CHGNet 0.3.0 (machine-learned potential) predicts that tetragonal strontium dicarbide has a lowest optical phonon at the zone centre (negative if imaginary) of 144.0 cm⁻¹.

PET-OMat-S (machine-learned potential) predicts that AlWN2 (space group Imm2) has a lowest optical phonon at the zone centre (negative if imaginary) of 196.9 cm⁻¹.

DFT-PBE predicts that CuPt-ordered InGaP2 (space group R3m) (+1.5% biaxial strain in the (0001) plane) has a lowest optical phonon at the zone centre (negative if imaginary) of 65.23 cm⁻¹.

PET-OMAD-S (machine-learned potential) predicts that HfZr2N3 (space group Cmcm) has a lowest optical phonon at the zone centre (negative if imaginary) of 129.7 cm⁻¹.

DFT-PBEsol gives Cu2AuAl (space group F-43m) a lowest optical phonon at the zone centre (negative if imaginary) of 121.3 cm⁻¹.

MACE-MPA-0 (machine-learned potential) gives GaYO3 (space group R-3c) a lowest optical phonon at the zone centre (negative if imaginary) of -106.1 cm⁻¹.

PBEsol+D3(BJ) predicts that MgZnSe2 (space group P3m1) has a lowest optical phonon at the zone centre (negative if imaginary) of 49.09 cm⁻¹.

SevenNet-l3i5 (machine-learned potential) predicts that SiGe3 (space group P-4m2) has a lowest optical phonon at the zone centre (negative if imaginary) of 101.0 cm⁻¹.

DFT-PBE predicts that Be3CoO4 (space group I-42m) has a lowest optical phonon at the zone centre (negative if imaginary) of 241.4 cm⁻¹.

DFT-PBEsol gives perovskite BaZrS3 (space group Pnma) (+1% biaxial strain in the (100) plane) a lowest optical phonon at the zone centre (negative if imaginary) of 48.70 cm⁻¹.

MACE-MPA-0 (machine-learned potential) predicts that Ge3S2Se (space group P-3m1) has a lowest optical phonon at the zone centre (negative if imaginary) of -72.79 cm⁻¹.

DFT-PBEsol gives Ag2CoAl (space group P4/mmm) (at 4 GPa) a lowest optical phonon at the zone centre (negative if imaginary) of 100.5 cm⁻¹.

PET-MAD-S 1.6 (machine-learned potential) gives Ni2SSe (space group P-6m2) a lowest optical phonon at the zone centre (negative if imaginary) of 98.31 cm⁻¹.

DFT-PBEsol gives PbSi3C4 (space group Amm2) a lowest optical phonon at the zone centre (negative if imaginary) of 118.5 cm⁻¹.

PET-OMat-S+D3(BJ) (machine-learned potential) predicts that caesium cadmium fluoride (space group Pm-3m) has a lowest optical phonon at the zone centre (negative if imaginary) of 78.70 cm⁻¹.

DFT-PBEsol predicts that MgCdZnO3 (space group P3m1) has a lowest optical phonon at the zone centre (negative if imaginary) of 58.06 cm⁻¹.

PET-OMat-S (machine-learned potential) gives IrCuAl2 (space group P4/mmm) a lowest optical phonon at the zone centre (negative if imaginary) of 111.8 cm⁻¹.

PBE+D3(BJ) predicts that Al2TeSe (space group R3m) has a lowest optical phonon at the zone centre (negative if imaginary) of 54.41 cm⁻¹.

DFT (LDA) gives lead metastannate (space group Amm2) (+2.25% biaxial strain in the (010) plane, other dimensions held) a lowest optical phonon at the zone centre (negative if imaginary) of -79.67 cm⁻¹.

DFT-r2SCAN gives zinc metasilicate (space group Imm2) (started as Cm) a lowest optical phonon at the zone centre (negative if imaginary) of 110.3 cm⁻¹, a mean electronic relative permittivity of 3.752 and a long-wavelength refractive index (mean over directions) of 1.937. As measured, ZnSiO3 (amorphous) has a refractive index of 1.65 (at 589 nm).

GFN1-xTB (tight binding) predicts that a sheet of aluminium phosphide has a lowest optical phonon at the zone centre (negative if imaginary) of 23.26 cm⁻¹.

DFT-PBEsol gives Fe4RhCo3 (space group P4/mmm) a lowest optical phonon at the zone centre (negative if imaginary) of 132.4 cm⁻¹.

DFT-PBEsol gives BaCdF2Cl2 (space group R-3m) (on the lattice of BaHgF2Cl2) a lowest optical phonon at the zone centre (negative if imaginary) of -143.2 cm⁻¹.

DFT-r2SCAN predicts that alpha2-trititanium aluminide (+1.2% shear strain between [0001] and [1-100]) has a lowest optical phonon at the zone centre (negative if imaginary) of 155.3 cm⁻¹.